monoclinic Ga5AsNSb3 (Cm) by AM05 (remark: doubtful: it includes the strain energy of another functional's geometry) → excess enthalpy over a mechanical mixture of Cm Ga5As2Sb3 and Cm Ga5N2Sb3 2.201 meV/atom